{"formula": "RbSnSb", "sg": "R3m", "xc": "DFT-HSE06", "remark": "without LO-TO splitting", "ω_max(Γ) [cm⁻¹]": 178}
{"formula": "InGa₂B₂Bi₅", "sg": "R3m, rhombohedral", "xc": "DFT-r2SCAN", "remark": "without LO-TO splitting", "ω_max(Γ) [cm⁻¹]": 463}
{"formula": "CuGePO", "sg": "R3m, rhombohedral", "xc": "DFT-PBEsol", "remark": "without LO-TO splitting", "ω_max(Γ) [cm⁻¹]": 645}
{"formula": "ScGaN₂", "sg": "Cm, monoclinic", "case": "+1% strain applied along the [010] axis", "xc": "DFT-HSE06", "remark": "without LO-TO splitting", "ω_max(Γ) [cm⁻¹]": 710}
{"formula": "ScRhCu₄", "sg": "F-43m, cubic", "xc": "DFT-PBEsol", "remark": "without LO-TO splitting", "ω_max(Γ) [cm⁻¹]": 361}
{"formula": "Cs₄TlI₄Cl", "sg": "I4, tetragonal", "case": "-0.8% strain applied along the [100] axis", "xc": "DFT-HSE06", "remark": "without LO-TO splitting", "ω_max(Γ) [cm⁻¹]": 100}
{"formula": "CaPb₂SnTe₄", "sg": "P4/mmm, tetragonal", "case": "constrained to the SrPb₂SnTe₄ lattice", "xc": "DFT-PBEsol", "remark": "without LO-TO splitting", "ω_max(Γ) [cm⁻¹]": 139}
{"formula": "RuPd₅", "sg": "P-62m, hexagonal", "case": "+1.5% strain applied along the [11-20] axis", "xc": "DFT-PBEsol", "remark": "without LO-TO splitting", "ω_max(Γ) [cm⁻¹]": 230}
{"formula": "ScIn2N3", "sg": "Immm", "xc": "DFT-PBEsol", "remark": "without LO-TO splitting", "ω_max(Γ) [cm⁻¹]": 519}
{"formula": "FePt", "sg": "Amm2", "xc": "DFT-r2SCAN", "remark": "without LO-TO splitting", "ω_max(Γ) [cm⁻¹]": 235}
{"formula": "ScRbO₂", "sg": "P6₃/mmc, hexagonal", "xc": "DFT-PBEsol", "remark": "without LO-TO splitting", "ω_max(Γ) [cm⁻¹]": 589}
{"formula": "Ba₄Hf₃O₁₀", "sg": "I4/mmm, tetragonal", "xc": "MACE-MPA-0+D3(BJ) (machine-learned potential)", "remark": "without LO-TO splitting", "ω_max(Γ) [cm⁻¹]": 721}
{"formula": "Ba₂LaNbO₆", "sg": "C2/m, monoclinic", "case": "+1% strain applied along the [100] axis", "xc": "DFT-r2SCAN", "remark": "without LO-TO splitting", "ω_max(Γ) [cm⁻¹]": 762}
{"formula": "Sr4Ag2N", "sg": "I4/mmm", "xc": "PET-OMat-S (machine-learned potential)", "remark": "without LO-TO splitting", "ω_max(Γ) [cm⁻¹]": 263}
{"formula": "C15 NbCr₂", "case": "+1.2% strain applied along the [110] axis", "xc": "DFT-PBEsol", "remark": "without LO-TO splitting", "ω_max(Γ) [cm⁻¹]": 413}
{"formula": "GaScIn2N4", "sg": "Cm", "case": "+2% biaxial strain in the (100) plane", "xc": "DFT-HSE06", "remark": "without LO-TO splitting", "ω_max(Γ) [cm⁻¹]": 611}
{"formula": "In₆NP₂As₃", "sg": "P3m1, trigonal", "case": "+1% (0001) biaxial strain", "xc": "DFT-PBEsol", "remark": "without LO-TO splitting", "ω_max(Γ) [cm⁻¹]": 484}
{"formula": "TaNi₂Al", "sg": "Fm-3m, cubic", "xc": "MACE-MPA-0 (machine-learned potential)", "remark": "without LO-TO splitting", "ω_max(Γ) [cm⁻¹]": 276}
{"formula": "Cd₃ZnO₄", "sg": "P-43m, cubic", "case": "+1% (110) biaxial strain", "xc": "MACE-MPA-0+D3(BJ) (machine-learned potential)", "remark": "without LO-TO splitting", "ω_max(Γ) [cm⁻¹]": 483}
{"formula": "TiSn3S5Se3", "sg": "R3m", "xc": "MACE-MPA-0 (machine-learned potential)", "remark": "without LO-TO splitting", "ω_max(Γ) [cm⁻¹]": 305}
{"formula": "RuNiCu₄", "sg": "P4/mmm, tetragonal", "xc": "DFT-HSE06", "remark": "without LO-TO splitting", "ω_max(Γ) [cm⁻¹]": 259}
{"formula": "Fe₅Sn", "sg": "P-3m1, trigonal", "xc": "DFT-PBEsol", "remark": "without LO-TO splitting", "ω_max(Γ) [cm⁻¹]": 302}
{"formula": "cubic TiC", "case": "+1% strain applied along the [110] axis", "xc": "PET-OMat-S (machine-learned potential)", "remark": "without LO-TO splitting", "ω_max(Γ) [cm⁻¹]": 470}
{"formula": "AgRhS₂", "sg": "P3m1, trigonal", "xc": "SOGGA", "remark": "without LO-TO splitting", "ω_max(Γ) [cm⁻¹]": 408}